DFT results

We ran r2SCAN+U on szomolnokite (FeSO4·H2O) in C2/c and found that its highest phonon frequency is 3512 cm-1, its highest longitudinal phonon frequency at gamma is 3511 cm-1, its mean phonon frequency is 751 cm-1, its Debye temperature of the mean phonon frequency is 1441 K, its widest phonon gap is 1802 cm-1 and its zero point energy is 139.7 meV/atom.